{"formula": "barium ditelluride", "sg": "C2/m", "xc": "r2SCAN+rVV10", "theoretical layer band gap [eV]": 1.47, "theoretical layer least direct gap [eV]": 1.73, "theoretical layer band gap with spin-orbit coupling [eV]": 1.42}
{"formula": "C12H12BIN8Pb", "sg": "P-1", "xc": "hybrid DFT (HSE06)", "theoretical layer band gap [eV]": 4.62}
{"formula": "PtSe2", "sg": "P-3m1", "xc": "hybrid DFT (HSE06)", "theoretical layer band gap [eV]": 1.93}
{"formula": "bismuth sulfide", "sg": "R-3m", "xc": "hybrid DFT (HSE06)", "theoretical layer band gap [eV]": 1.72}
{"formula": "Si2HI", "sg": "P21", "xc": "hybrid DFT (HSE06)", "theoretical layer band gap [eV]": 1.99}
{"formula": "ScInCl6", "sg": "C2", "xc": "hybrid DFT (HSE06)", "theoretical layer band gap [eV]": 5.03}
{"formula": "Sr(OH)Cl·4H2O", "sg": "P-1", "xc": "hybrid DFT (HSE06)", "theoretical layer band gap [eV]": 6.25}
{"formula": "Sr-Al compound SrAl", "sg": "R-3m", "xc": "r2SCAN+rVV10", "theoretical layer band gap [eV]": 0.00}
{"formula": "GeOSe", "sg": "P21/c", "xc": "hybrid DFT (HSE06)", "theoretical layer band gap [eV]": 3.78}
{"formula": "TlNpBr4", "sg": "C2/c", "xc": "hybrid DFT (HSE06)", "theoretical layer band gap [eV]": 3.16}
{"formula": "AsTe2", "sg": "C2/m", "xc": "hybrid DFT (HSE06)", "theoretical layer band gap [eV]": 0.93}
{"formula": "strontium tetrachloroaluminate", "sg": "P2/c", "xc": "r2SCAN+rVV10", "theoretical layer band gap [eV]": 6.38}